{"formula": "InGaZnO4 in the amorphous phase", "case": "O atom (bonded to 2 In and 2 Ga; 2.96 Å from the defect) at an O vacancy holding two H (charge 0; as two H on metals; the missing O was bonded to 2 In and 1 Zn; nearest metals In at 2.0 Å, In at 2.4 Å, Zn at 3.2 Å, Ga at 3.3 Å and Ga at 3.6 Å)", "xc": "DFT (r2SCAN)", "remark": "such values missed their lab check; a learned potential made the glass", "quadrupole coupling C_Q of ¹⁷O [MHz]": -1.59, "field-gradient asymmetry η": 0.86}